| formula | symmetry | functional | net magnetization [μ_B/atom] |
|---|---|---|---|
| hexagonal AlFePt | P6_3/mmc | DFT (r2SCAN) | 1.01 |